Task: estimate the MS-PBEl result for Sn3Ge3Si5C (Cm) (remark: doubtful: it includes the strain energy of another functional's geometry).
Answer: formation enthalpy 0.29 eV/atom

Task: estimate the PBEsol result for cubic Sc₄NiPt₃Cu₄Sn₄ (#215).
Answer: formation enthalpy -0.65 eV/atom

Q: What does LDA give for tetragonal Sr₂CaMg₃ (#123) (remark: doubtful: it includes the strain energy of another functional's geometry)?
A: The formation enthalpy is -0.06 eV/atom.

Task: estimate the OFR2 result for tetragonal Ir₂PdGa₃ (#123) (remark: doubtful: it includes the strain energy of another functional's geometry).
Answer: formation enthalpy -0.46 eV/atom

Task: estimate the PET-MAD-S 1.6 (machine-learned potential) result for tetragonal BaAu₃Ge (#129).
Answer: formation enthalpy -0.58 eV/atom

Q: What does SG4 give for rhombohedral BaCu₄P₂ (#166) (remark: doubtful: it includes the strain energy of another functional's geometry)?
A: The formation enthalpy is -0.43 eV/atom.

Q: What does r²SCAN give for Mg2CdZn2Se5 (Imm2)?
A: The formation enthalpy is -1.07 eV/atom.

Task: estimate the PET-OMat-S+D3(BJ) (machine-learned potential) result for Ga4Se3S (Pmc21).
Answer: formation enthalpy -0.59 eV/atom

Task: estimate the HSE06 result for monoclinic La₆GeTe₃S₂ (#12) (remark: doubtful: it includes the strain energy of another functional's geometry).
Answer: formation enthalpy -1.91 eV/atom

Task: estimate the PET-OMAD-S+D3(BJ) (machine-learned potential) result for tetragonal Sc₄Rh₅In (#123).
Answer: formation enthalpy -0.96 eV/atom

Task: estimate the r2SCAN+rVV10 result for tetragonal Rb₂CrCl₄ (#139) (remark: doubtful: it includes the strain energy of another functional's geometry).
Answer: formation enthalpy -1.97 eV/atom

Task: estimate the HSE06 result for tetragonal MnFe₂B (#82) (remark: doubtful: it includes the strain energy of another functional's geometry).
Answer: formation enthalpy 0.10 eV/atom

Q: What does PBEsol give for LaPdNiSb2 (P4/nmm)?
A: The formation enthalpy is -0.85 eV/atom.

Q: What does LAK give for orthorhombic ordered Sn₀.₂₅Si₀.₂₅Ge₀.₅ (#26) (remark: doubtful: it includes the strain energy of another functional's geometry)?
A: The formation enthalpy is 0.11 eV/atom.

Task: estimate the LDA result for a two-dimensional (2D) nanosheet of monoclinic ordered WSe₀.₅Te₁.₅ (#6) (1L nanosheet) (remark: doubtful: it includes the strain energy of another functional's geometry).
Answer: formation enthalpy -0.18 eV/atom

Task: estimate the PET-OMat-S (machine-learned potential) result for hexagonal YbHg₂ (#191).
Answer: formation enthalpy -0.36 eV/atom

Task: estimate the PET-OMat-S+D3(BJ) (machine-learned potential) result for monoclinic ordered Zn₀.₄Hg₀.₆Se₀.₂Te₀.₈ (#5).
Answer: formation enthalpy -0.23 eV/atom

Task: estimate the PBEsol result for monoclinic Ca₂HfBiO₆ (#12).
Answer: formation enthalpy -2.65 eV/atom

Q: What does mBEEF give for Ga4Al3P3As4 (R3m) (remark: doubtful: it includes the strain energy of another functional's geometry)?
A: The formation enthalpy is -0.55 eV/atom.

Task: estimate the rVV10 result for a two-dimensional (2D) nanosheet of trigonal ordered ZrSe₀.₅Te₁.₅ (#164) (1L nanosheet).
Answer: formation enthalpy -0.83 eV/atom

Task: estimate the vdW-DF result for scheelite-type ScVO4 (I41/a) (remark: doubtful: it includes the strain energy of another functional's geometry).
Answer: formation enthalpy -3.10 eV/atom

Task: estimate the r2SCAN+SOC result for TiRh5Ga4 (P4/mmm) (remark: doubtful: it includes the strain energy of another functional's geometry).
Answer: formation enthalpy -0.76 eV/atom

Task: estimate the MACE-MPA-0+D3(BJ) (machine-learned potential) result for hexagonal Sr₃NBi (#194).
Answer: formation enthalpy -0.98 eV/atom

Task: estimate the OFR2 result for In3Ga2Sn2 (C2/m) (remark: doubtful: it includes the strain energy of another functional's geometry).
Answer: formation enthalpy 0.08 eV/atom